DFT results

crystal; space group; method; density of states within about 0.4 eV of the Fermi level [states/eV per atom]; spin polarisation near the Fermi level [%]; largest spin moment on one atom [μB]
Co₄PdNi₂; #8; PBEsol; 1.173; -66.39; 1.754